DFT results

compound & symmetry & case & functional & 3rd-order/2nd-order force ratio in percent for thermal displacements with classical statistics & percent 4-phonon contribution to τ⁻¹ of heat-carrying phonons & wave-like tunneling share of κL in percent \\
\hline
rhombohedral GaCrF6 & R-3 & 300 K & r2SCAN+U & 18 & 7 & 3 \\
NASICON-type magnesium titanium phosphate & - & 300 K & r2SCAN & 13 & 16 & 23 \\
tetragonal Sr2NiSbO6 & I4/m & 600 K & r2SCAN+U & 24 & 18 & 28 \\
alpha-Al2O3 & R-3c & at 300 K & r2SCAN & 10 & 3 & 2 \\